First-principles data

With SCAN, we obtain for the neutral niobium vacancy in hexagonal NbTaC₂ in P6̄m2, No. 187 (32 atoms per supercell) (remark: doubtful) a near-Fermi-level density of states (DOS, window half-width ≈ 0.4 eV) of 0.332 states/eV per atom.
With rVV10, we obtain for tellurium on the bromine site (next to 1 Cr and 2 Cu) in monoclinic CrCuBr₄ in P2/m, No. 10 (site fraction 1/16) a near-Fermi-level density of states (DOS, window half-width ≈ 0.4 eV) of 0.491 states/eV per atom, a spin polarisation near the Fermi level of 59.46 %, a net μ_spin per cell of 11 μ_B and a largest on-site spin moment of 2.905 μ_B.
Calculations on neutral silver on the germanium site in rhombohedral SnAg₄Li₂Ge in R3̄m, No. 166 (32 atoms per supercell) with DFT (PBEsol) (remark: doubtful) yield a near-Fermi-level density of states (DOS, window half-width ≈ 0.4 eV) of 0.222 states/eV per atom.
Calculations on L12 InAg₃ with DFT (PBEsol) (remark: doubtful) yield a near-Fermi-level density of states (DOS, window half-width ≈ 0.4 eV) of 0.314 states/eV per atom.
With DFT (PBE), we obtain for the neutral boron self-interstitial in rhombohedral VTa₂B₆ in R3̄m, No. 166 (36 atoms per supercell) a near-Fermi-level density of states (DOS, window half-width ≈ 0.4 eV) of 0.389 states/eV per atom.
With rSCAN, we obtain for a 2D sheet of NbS₂ (remark: doubtful) a near-Fermi-level density of states (DOS, window half-width ≈ 0.4 eV) of 0.666 states/eV per atom.
With WC, we obtain for oxygen on the nitrogen site (site 2 of 2) in rhombohedral Ti₄CN₃ in R3̄m, No. 166 (8.33% O doping) a near-Fermi-level density of states (DOS, window half-width ≈ 0.4 eV) of 0.372 states/eV per atom.
With DFT (PBEsol), we obtain for orthorhombic WNbTa₂O₈ in Imm2, No. 44 a near-Fermi-level density of states (DOS, window half-width ≈ 0.4 eV) of 0.395 states/eV per atom.
With DFT (PBEsol), we obtain for potassium on the barium site in tetragonal SnTaBa₂O₆ in P4/mmm, No. 123 (12.5% K doping) (remark: doubtful) a near-Fermi-level density of states (DOS, window half-width ≈ 0.4 eV) of 0.124 states/eV per atom.
Calculations on Ag substituting for Pd in C15 Laves phase BaPd2 in Fd-3m (1 in 16) with DFT (r2SCAN) (remark: doubtful) yield a near-Fermi-level density of states (DOS, window half-width ≈ 0.4 eV) of 0.295 states/eV per atom.
With DFT (PBEsol), we obtain for neutral zinc on the silver site in hexagonal Ag₃Zn in P6₃/mmc, No. 194 (24 atoms per supercell) (remark: doubtful) a near-Fermi-level density of states (DOS, window half-width ≈ 0.4 eV) of 0.258 states/eV per atom.
Calculations on a neutral H interstitial in TiVI6 in P-31m (24-atom cell) with PBE+D3(BJ) yield a near-Fermi-level density of states (DOS, window half-width ≈ 0.4 eV) of 0.624 states/eV per atom, a spin polarisation near the Fermi level of 46.45 %, a net μ_spin per cell of 6.853 μ_B and a largest on-site spin moment of 2.124 μ_B.
With TPSS, we obtain for monoclinic SnSiGe₂ in Pm, No. 6 a near-Fermi-level density of states (DOS, window half-width ≈ 0.4 eV) of 0.078 states/eV per atom.
Calculations on the neutral copper vacancy in L12 CuAu₃ (32 atoms per supercell) with DFT (r2SCAN) yield a near-Fermi-level density of states (DOS, window half-width ≈ 0.4 eV) of 0.266 states/eV per atom.
Calculations on a neutral V vacancy in V in Im-3m (32-atom cell) with DFT (PBE) yield a near-Fermi-level density of states (DOS, window half-width ≈ 0.4 eV) of 1.534 states/eV per atom.
With LAK, we obtain for Mn2Pt2SnSb in R3m a near-Fermi-level density of states (DOS, window half-width ≈ 0.4 eV) of 0.344 states/eV per atom, a spin polarisation near the Fermi level of 12.05 % and a largest on-site spin moment of 4.047 μ_B.